| Compound | System | Theory | Remark | Adsorption energy, defined as E(adsorbate/surface) − E(surface) − E(free adsorbate) [eV] |
|---|---|---|---|---|
| aniline adsorbed on α-quartz SiO2(0001) with 9.7 geminal silanols per nm² | coverage 0.70 per nm², intact | RPA@PBEsol//r2SCAN+rVV10 | the same calculation in CCSD(T)-corrected RPA+rSE missed its lab check | -0.51 |